First-principles data

Task: estimate the r²SCAN+rVV10 result for the 6-cation-layer free-standing (0001) slab of hexagonal wurtzite GaN (P63mc) (2×2 periodicity, ion pairs adsorbed at 3 per 35 Å², NH2⁻ on the positive side and H⁺ on the negative side) (remark: not checked against measurements).
Answer: mean M–(μ_3-N) bond distance on the face with negative bound charge 1.88 Å, average net Bader charge of N with 3 cation neighbors at the P− surface -1.60 e, mean metal–NH distance for NH bonded to 3 metal atoms at the negative polar face 1.96 Å and mean net charge from Bader analysis of NH with 3 cation neighbours on the polarisation's negative face -1.10 e